Simulation summary

r²SCAN with HSE06 band edges gives Na at the Ca position in CaO (remark: further charges may be stable) a (0/−) CTL above the VBM of 0.81 eV and a (0/−) CTL below the CBM of 4.50 eV.
r²SCAN+rVV10 with HSE06 band edges gives P vacancy in chalcopyrite CdSnP2 (I-42d) a (+/0) CTL above the VBM of 0.52 eV, a (+/0) CTL below the CBM of 0.68 eV, a (0/−) CTL above the VBM of 0.82 eV and a (0/−) CTL below the CBM of 0.38 eV.
DD-RSH-CAM predicts that P at the S position in Sc$_2$S$_3$ (C2/m, monoclinic) (site 8j at 0.25 0.34 0.76) has a (0/−) CTL above the VBM of 1.05 eV and a (0/−) CTL below the CBM of 1.24 eV.
r²SCAN with HSE06 band edges predicts that interstitial Cu in roquesite (InCuS$_2$) has a (+/0) CTL above the VBM of 1.18 eV and a (+/0) CTL below the CBM of 0.01 eV.
DD-RSH-CAM predicts that H in an interstitial position in V$_2$Sr$_2$O$_7$ (C2/m, monoclinic) has a (+/0) CTL above the VBM of 3.41 eV and a (+/0) CTL below the CBM of 3.64 eV.
HSE06 predicts that the La–La complex (La$_\text{Hf}$–La$_\text{Hf}$) in ordered Hf$_{0.5}$Zr$_{0.5}$O$_2$ (Pc, monoclinic) (an ordered alloy) (remark: the host may rearrange around La_Hf–La_Hf(0); La_Hf–La_Hf(-2) can rearrange into a lower defect; La_Hf–La_Hf can rearrange into a lower defect) has a (0/2−) CTL above the VBM of 1.13 eV and a (0/2−) CTL below the CBM of 4.46 eV.
HSE06 gives the Sn–Mg complex (Sn$_\text{C}$–Mg$_\text{C}$) in cubic diamond (C) a (2+/+) CTL above the VBM of 0.05 eV, a (2+/+) CTL below the CBM of 5.25 eV, a (+/0) CTL above the VBM of 0.78 eV, a (+/0) CTL below the CBM of 4.52 eV, a (0/−) CTL above the VBM of 4.77 eV and a (0/−) CTL below the CBM of 0.53 eV.
r2SCAN gives the vacancy–Ga complex (V$_\text{O}$–Ga$_\text{Zn}$) in ZnGaInO$_4$ (P2/m, monoclinic) (an ordered alloy) a (3+/+) CTL above the VBM of 1.16 eV.
HSE06 predicts that N at the O position in calcium ferrite-type Al$_2$MgO$_4$ (site 4c at 0.3 0.25 0.83) has a (+/0) CTL above the VBM of 0.71 eV, a (+/0) CTL below the CBM of 6.43 eV, a (0/−) CTL above the VBM of 1.94 eV and a (0/−) CTL below the CBM of 5.19 eV.
r²SCAN+rVV10 with HSE06 band edges gives a Sb vacancy in Ge$_2$Sb$_2$Se$_5$ (P$\bar{3}$m1, trigonal) (remark: Its formation energy is below zero at every Fermi level, so either the crystal takes up this defect in bulk, or a competing phase that would limit it isn't listed) a (0/−) CTL above the VBM of 0.00 eV, a (0/−) CTL below the CBM of 0.46 eV, a (−/2−) CTL above the VBM of 0.00 eV, a (−/2−) CTL below the CBM of 0.46 eV, a (2−/3−) CTL above the VBM of 0.01 eV and a (2−/3−) CTL below the CBM of 0.45 eV.
r2SCAN gives the Ti–P complex (Ti$_\text{Si}$–P$_\text{Si}$) in β-Si$_3$N$_4$ (P6$_3$/m, hexagonal) (remark: some electrons of P_Si–Ti_Si(-3) may be the host's own) a (2−/3−) CTL above the VBM of 4.57 eV.
HSE06 gives the S–Ca complex (S$_\text{O}$–Ca$_\text{Hf}$) in monoclinic HfO$_2$ (remark: Ca_Hf–S_O(+4) may not be converged) a (4+/2+) CTL above the VBM of 1.40 eV and a (4+/2+) CTL below the CBM of 4.28 eV.